Calculated properties

K2LiGaBi2 (space group Ibam) by r2SCAN+rVV10, Reuss's bound at 300 K => Reuss bulk modulus at 300 K by r2SCAN with dispersion forces 18.7 GPa